Calculated properties

TaBa₂N₃ in #15, evaluated at temperature T = 300 K | r²SCAN | ω at 50% κ_ph accumulation: 40 cm-1 | ω at 90% κ_ph accumulation: 294 cm-1
GaCd₂AgO₄ in #121, evaluated at temperature T = 300 K | r²SCAN | ω at 50% κ_ph accumulation: 64 cm-1 | ω at 90% κ_ph accumulation: 215 cm-1
B1 ZnO, evaluated at temperature T = 300 K | r²SCAN | ω at 50% κ_ph accumulation: 74 cm-1 | ω at 90% κ_ph accumulation: 269 cm-1
BaTeO₄ in #14, evaluated at temperature T = 300 K | r²SCAN | ω at 50% κ_ph accumulation: 46 cm-1 | ω at 90% κ_ph accumulation: 307 cm-1
clinoenstatite (MgSiO₃) in #14, evaluated at temperature T = 600 K | r²SCAN | ω at 50% κ_ph accumulation: 94 cm-1 | ω at 90% κ_ph accumulation: 350 cm-1
HfCr₂S₄ in #12, evaluated at temperature T = 600 K | r²SCAN | ω at 50% κ_ph accumulation: 50 cm-1 | ω at 90% κ_ph accumulation: 135 cm-1
Cd2UO5 in C2/c, at 300 K | r²SCAN | ω at 50% κ_ph accumulation: 50 cm-1 | ω at 90% κ_ph accumulation: 499 cm-1
dolomite (CaMgC₂O₆), evaluated at temperature T = 300 K | r²SCAN | ω at 50% κ_ph accumulation: 99 cm-1 | ω at 90% κ_ph accumulation: 215 cm-1
AuBa₂Se in #59, evaluated at temperature T = 300 K | r²SCAN+rVV10 | ω at 50% κ_ph accumulation: 39 cm-1 | ω at 90% κ_ph accumulation: 70 cm-1
ScGa3N4 in Cm, at 300 K | r²SCAN | ω at 50% κ_ph accumulation: 102 cm-1 | ω at 90% κ_ph accumulation: 195 cm-1
Ir₂CaP₂ in #154, evaluated at temperature T = 600 K | r²SCAN | ω at 50% κ_ph accumulation: 47 cm-1 | ω at 90% κ_ph accumulation: 104 cm-1
BeGeAsP in #24, evaluated at temperature T = 300 K | r²SCAN | ω at 50% κ_ph accumulation: 67 cm-1 | ω at 90% κ_ph accumulation: 107 cm-1